Computed values

When a C atom (bonded to 3 H and N; one of 2 alike) of intact adsorbed Me2NNH2 on pristine copper (111) substrate (coverage = 1.14/nm2) is calculated with r²SCAN ΔSCF on r²SCAN+rVV10 geometries (remark: not checked against measurements), the initial-state part of the C 1s shift (relative to C bonded to 3 H and N in gaseous Me2NNH2, a mean over 2 such atoms, after adding the adsorbate-free surface's work function) is 2.09 eV.
We ran r²SCAN+rVV10//rev-vdW-DF2 on SiH3Cl adsorbed on Ru/Si-terminated CsCl-type RuSi(110) precovered with 3.1 PF3 per nm² (0.97 nm² cell) (remark: the same calculation in rev-vdW-DF2 missed its lab check on clean surfaces; it may split as it lands) and found that its Ead (negative = bound) is -1.47 eV.
We ran optB88-vdW//rev-vdW-DF2 on HCl adsorbed on Al-terminated Al3Ti(110) precovered with 11.4 Cl per nm² (lateral cell area: 1.4 nm²) (remark: the same calculation in rev-vdW-DF2 missed its lab check on clean surfaces; the surface itself rearranges; the layer rearranges into a lower form than its reference; an adsorbed state may be short-lived; the layer has a lower arrangement that the search missed; may include a further rebuilding of the surface) and found that its Ead (negative = bound) is -0.31 eV and its coverage-induced change in adsorption energy from the clean surface (positive if weaker) is -0.04 eV.
When the reaction Ir(CH2CHCHCH2)(Cp)* → Ir(CH2CHCCH2)(Cp)* + H* on Ir(211) is calculated with harmonic transition-state theory on RPBE//rev-vdW-DF2 (remark: the barrier may be too low, as DFT didn't follow the whole path; DFT didn't follow the whole path), the log10 kb (s⁻¹ per site, unit coverages) at 300 °C is -0.7.
When the band of the antisymmetric Mo-Cl stretch of Cl bonded to Mo (the higher in wavenumber of 2 such; one mode per cell) at the reacting site before the step O-MoCl4* + AlEt3 → O-MoEtCl3* + AlEt2Cl (earlier: MoCl5 binds at O-H and loses Cl as HCl) on α-cristobalite SiO2(101) with 4.9 single silanols per nm² (1.6 nm² cell) is calculated with r²SCAN+rVV10 (remark: not checked against measurements), the IR intensity per cell from the dynamic dipole normal to the surface is 0.3 km/mol.
We ran r²SCAN+rVV10//rev-vdW-DF2 on the bond scission of adsorbed CH3NH that gives CH3* and NH* on the Al-terminated (10-11) surface of Ni2Al3 (remark: not checked against measurements) and found that its surface reaction energy ΔE, each adsorbate in its own cell is -0.85 eV.
We ran r²SCAN molecular dynamics on one impact of a neutral 25 eV F atom on Si(100)-(2×1), with one Br on each dimer atom (incident along the normal, on a line that passes 0.93 Å from Br 2.1 Å above the top and 0.70 Å from Si at the top, slab at 0 K) (remark: one trajectory, not a mean) and found that its final kinetic energy Ek of the atoms left behind after a 582 fs simulation is 6.53 eV, its potential energy change at the end of the simulation (582 fs) is 9.12 eV and its energy dissipated by the damping representing the surrounding solid by the end of the 582 fs run is 9.26 eV.
When a Zn atom (bonded to 5 O at 1.95 to 2.18 Å) in amorphous In-Zn-O with In:Zn = 1:2 (defect-free, melt-quenched sample 4) is calculated with r²SCAN with semicore states (remark: such values missed their lab check; a learned potential made the glass), the ⁶⁷Zn quadrupolar coupling constant C_Q is 18.1 MHz.